Computed values

[HSE06] AlN (aluminum nitride), Ge_Al–V_N pair, charge +1, spin 1/2, about Cs symmetry, nucleus: Al with 4 N at 1.88 to 1.90 Å, 6.17 Å from the atom with the most spin, mean of 2 alike: ²⁷Al CQ = 1.54 MHz, EFG asymmetry (Vxx − Vyy)/Vzz = 0.78, site spin magnetisation (Voronoi-cell integration) = 0.005 electrons, integrated s spin density inside the atomic PAW sphere = 0.002 electrons, atomic p spin population ρp (PAW sphere) = 0.003 electrons, atomic d spin population ρd (PAW sphere) = 0.001 electrons
[PBEsol on HSE06 geometries] θ-Al2O3 (C2/m), Si on Al's site, charge 0, spin 1/2, on the Al site with 4 O at a mean 1.77 Å, about C1 symmetry, nucleus: Al with 6 O at 1.86 to 2.00 Å, 3.29 Å from the atom with the most spin (remark: this charge is never the stable one): ²⁷Al CQ = 2.61 MHz, site spin magnetisation (Voronoi-cell integration) = 0.012 electrons